monoclinic Ca4Gd4Ti4Ta3NbO28(1 0 0) surface (No. 10) / DFT (r2SCAN) / surface energy σ 1.23 J/m²
SbAs3O6 (R3c), (0001) surface / DFT (r2SCAN) / surface energy σ 0.07 J/m²
orthorhombic GdFeNi2Cu2(0 1 0) surface (No. 65) / DFT (r2SCAN) / surface energy σ 1.76 J/m²
tetragonal Sr7Ru3O13(0 0 1) surface (No. 123) / DFT (r2SCAN) / surface energy σ 0.76 J/m²
orthorhombic InGa3N4(1 2 0) surface (No. 31) / DFT (r2SCAN) / surface energy σ 1.78 J/m²
cubic trithorium tetraphosphide(4 1 1) surface (No. 220) / DFT (r2SCAN) (remark: may be polar) / surface energy σ 1.34 J/m²
CsAgCdTe2 (Pnma), (101) surface / r2SCAN+rVV10 / surface energy σ 0.40 J/m²
orthorhombic Ca5Hg6O11(0 0 1) surface (No. 63) / DFT (r2SCAN) / surface energy σ 0.45 J/m²
tetragonal Mg5Tl2Ga(2 1 1) surface (No. 140) / DFT (r2SCAN) / surface energy σ 0.63 J/m²
TiMoC2 (P63/mmc), (20-23) surface / DFT (r2SCAN) / surface energy σ 3.01 J/m²
cubic PbW4O12(1 1 0) surface (No. 229), a different cut / DFT (r2SCAN) / surface energy σ 2.23 J/m²
monoclinic Y4ZrRuRhN(1 1 -1) surface (No. 5) / DFT (r2SCAN) / surface energy σ 1.40 J/m²
orthorhombic LiAs3O8(1 0 0) surface (No. 65) / DFT (r2SCAN) / surface energy σ 0.33 J/m²
orthorhombic Ca3OsN3(0 0 1) surface (No. 63) / DFT (r2SCAN) / surface energy σ 0.84 J/m²
rhombohedral BiScTe2(01-15) surface (No. 166) / DFT (r2SCAN) (remark: perhaps lowered by a distortion) / surface energy σ 0.04 J/m²
Ti3NbN4 (Pm-3m), (100) surface / DFT (r2SCAN) / surface energy σ 1.49 J/m²
Be2Mn2Al3Rh5Se16 (P2), (001) surface / DFT (r2SCAN) (remark: may be polar) / surface energy σ 0.79 J/m²
YRhC (P42/mmc), (103) surface / DFT (r2SCAN) / surface energy σ 1.81 J/m²
LiGa2Ge2 (I-42d), (101) surface / DFT (r2SCAN) / surface energy σ 0.84 J/m²
hexagonal Sc4AsSe3(10-12) surface (No. 194) / DFT (r2SCAN) / surface energy σ 0.99 J/m²
tetragonal HgZn10Tl(1 0 0) surface (No. 141) / DFT (r2SCAN) / surface energy σ 0.64 J/m²
hexagonal AcBeSi(10-11) surface (No. 194) / DFT (r2SCAN) / surface energy σ 1.19 J/m²
monoclinic LuTiTaO6(1 1 1) surface (No. 14) / DFT (r2SCAN) / surface energy σ 1.34 J/m²
Li2ZnGa (F-43m), (111) surface / DFT (r2SCAN) / surface energy σ 0.70 J/m²
MoGeSi (P3212), (10-11) surface / DFT (r2SCAN) (remark: may be polar) / surface energy σ 1.71 J/m²
rhombohedral HfSeS(11-20) surface (No. 160) / r2SCAN+rVV10 / surface energy σ 0.87 J/m²
tetragonal La2Mg(1 0 3) surface (No. 139) / DFT (r2SCAN) / surface energy σ 0.79 J/m²
monoclinic Sc3Se2S2(1 0 1) surface (No. 12) / DFT (r2SCAN) / surface energy σ 0.58 J/m²
monoclinic Tl3Sc3Te2Se4(0 0 1) surface (No. 12) / DFT (r2SCAN) / surface energy σ 0.16 J/m²
rhombohedral CaY4ReIr2AlH24(10-14) surface (No. 160) / DFT (r2SCAN) (remark: may be polar) / surface energy σ 0.91 J/m²
hexagonal OsBe(11-20) surface (No. 187) / DFT (r2SCAN) (remark: perhaps lowered by a distortion) / surface energy σ 2.37 J/m²
orthorhombic Ba2LaGaSe5(2 1 1) surface (No. 46) / DFT (r2SCAN) / surface energy σ 0.50 J/m²